| crystal | space group | system | theory | remark | result |
|---|---|---|---|---|---|
| Rh (rhodium) | Fm-3m | foreign Al atom on the (111) crystal face, unreconstructed, with the B step (close-packed, with a triangular microfacet), on the vicinal (332) surface with terraces 12.3 Å wide, one Al per 8.0 Å of step, relative to Al in place of a top-layer Rh atom in the terrace's middle | RPBE on rescaled PBEsol geometries | not checked against measurements | site energy (in place of a step-edge Rh atom) -0.10 eV; site energy (in place of a top-layer Rh atom at the step's foot) 0.08 eV; site energy (attached to the step as an adatom, with the extra Rh atom at the bulk's energy) 0.39 eV; site energy (as an adatom on the terrace, with the extra Rh atom at the bulk's energy) 1.19 eV |
| Ag (silver) | Fm-3m | Pd substituting for Ag at the (111) coherent twin boundary, relative to its site in the bulk | PBEsol on rescaled r2SCAN geometries (VASP) | not checked against measurements | site energy (0.0 Å from the fault's middle, in hexagonal stacking) 0.020 eV; site energy (2.4 Å from the fault's middle, in cubic stacking) 0.010 eV |